Calculated properties

Zn3Cd2S3Se2 in R3m, (11-20) facet, 5.9 Å thick / LAK (remark: doubtful: it includes the strain energy of another functional's geometry) / surface energy per unit area: 0.47 J/m^2
trigonal NbLiO3, (11-20) facet, 5.2 Å thick / PET-MAD-S 1.6 (machine-learned potential) / surface energy per unit area: 1.04 J/m^2
GaBNP in R3m, (11-20) facet, 6.4 Å thick / PBE / surface energy per unit area: 1.19 J/m^2
wurtzite CdTe, (10-10) facet, 4.0 Å thick / PET-OMAD-S (machine-learned potential) / surface energy per unit area: 0.22 J/m^2
millerite (NiS) in R3m, (11-20) facet, 4.7 Å thick / SevenNet-l3i5 (machine-learned potential) / surface energy per unit area: 0.47 J/m^2
ZrSi2 in Cmcm, (001) surface, 7.4 Å film / r²SCAN (remark: doubtful: it includes the strain energy of another functional's geometry) / surface energy per unit area: 1.57 J/m^2
SnRh in P213, (001) facet, 5.1 Å thick / PBE (remark: doubtful: it includes the strain energy of another functional's geometry) / surface energy per unit area: 0.86 J/m^2
ε-TaN in P-62m, (10-10) facet, 12.0 Å thick / MACE-MPA-0 (machine-learned potential) / surface energy per unit area: 1.73 J/m^2
Pt2InAs in Pmn21, (100) surface, 3.7 Å film / r2SCAN+rVV10 (remark: doubtful: it includes the strain energy of another functional's geometry) / surface energy per unit area: 1.00 J/m^2
zinc-blende GaN in F-43m, (110) surface, 7.9 Å film / PET-OMat-S (machine-learned potential) / surface energy per unit area: 1.75 J/m^2
W2TaSi6 in C2/m, (100) facet, 15.8 Å thick / r²SCAN / surface energy per unit area: 2.43 J/m^2
Al2AsSb in R3m, (11-20) facet, 10.5 Å thick / LDA (remark: doubtful: it includes the strain energy of another functional's geometry) / surface energy per unit area: 0.77 J/m^2